1. SnGeSi4 (space group Imm2), (010) surface, 6.0 Å film, hydrogen-capped: DFT (PBEsol) surface energy relative to the bulk and H2 molecules 0.216 J/m²
2. SiGe (space group Amm2, orthorhombic), (010) slab, H-terminated 9.9 Å slab: DFT (PBE) surface energy relative to the bulk and H2 molecules 0.210 J/m²
3. diamond-cubic germanium, (111) slab, H-terminated 13.3 Å slab: DFT (PBE) surface energy relative to the bulk and H2 molecules 0.296 J/m²
4. wurtzite silicon carbide, (11-20) slab, H-terminated 9.2 Å slab: DFT (PBEsol) surface energy relative to the bulk and H2 molecules 0.001 J/m²
5. SnGeSi (space group C2/m), (100) surface, 12.4 Å film, hydrogen-capped: DFT (PBE) (remark: doubtful: it includes the strain energy of another functional's geometry) surface energy relative to the bulk and H2 molecules 0.317 J/m²
6. SnGe (space group P-6m2, hexagonal), (0001) slab, H-terminated 7.2 Å slab: DFT (PBEsol) (remark: doubtful: it includes the strain energy of another functional's geometry) surface energy relative to the bulk and H2 molecules 0.395 J/m²
7. SnSiGe2 (space group C2/m, monoclinic), (100) slab, H-terminated 20.5 Å slab: DFT-LDA (remark: doubtful: it includes the strain energy of another functional's geometry) surface energy relative to the bulk and H2 molecules 0.191 J/m²
8. Si3Ge2Sn (space group P3m1, trigonal), (11-20) slab, H-terminated 6.1 Å slab: DFT (PBE) surface energy relative to the bulk and H2 molecules 0.158 J/m²
9. Ge3Si (space group P3m1, trigonal), (11-20) slab, H-terminated 5.9 Å slab: DFT (PBEsol) surface energy relative to the bulk and H2 molecules 0.309 J/m²
10. diamond cubic silicon (space group Fd-3m, cubic), (001) slab, H-terminated 16.3 Å slab: DFT (PBEsol) surface energy relative to the bulk and H2 molecules 0.492 J/m²
11. SnSi3 (space group Fmm2, orthorhombic), (010) slab, H-terminated 14.5 Å slab: rSCAN (remark: doubtful: it includes the strain energy of another functional's geometry) surface energy relative to the bulk and H2 molecules 0.271 J/m²
12. Ge2Si3 (space group C2/m, monoclinic), (001) slab, H-terminated 5.3 Å slab: AM05 (remark: doubtful: it includes the strain energy of another functional's geometry) surface energy relative to the bulk and H2 molecules 0.308 J/m²
13. SnGe3 (space group R3m, rhombohedral), (11-20) slab, H-terminated 8.3 Å slab: DFT (PBE) (remark: doubtful: it includes the strain energy of another functional's geometry) surface energy relative to the bulk and H2 molecules 0.351 J/m²
14. cubic diamond (carbon), (110) slab, H-terminated 3.8 Å slab: DFT (PBEsol) (remark: doubtful: it includes the strain energy of another functional's geometry) surface energy relative to the bulk and H2 molecules -0.831 J/m²
15. Ge5Sn (space group I-4m2, tetragonal), (100) slab, H-terminated 8.2 Å slab: MACE-MPA-0 (machine-learned potential) surface energy relative to the bulk and H2 molecules 0.331 J/m²
16. Si2GeSn (space group P3m1, trigonal), (11-20) slab, H-terminated 4.1 Å slab: DFT (PBE) surface energy relative to the bulk and H2 molecules 0.169 J/m²